{"compound": "zinc-blende GaAs", "system": "Ga-site Sn neighboring the Ga vacancy, charge -1, spin 1/2, about C1 symmetry, nucleus: As with 3 Ga at 2.42 to 2.45 Å, 3.66 Å from the atom with the most spin", "method": "PBEsol on HSE06 geometries", "remark": "probably depends on the cell's size; sensitive to the k-mesh", "⁷⁵As NQCC [MHz]": -44.8, "atomic spin population (Voronoi partitioning) [electrons]": 0.043}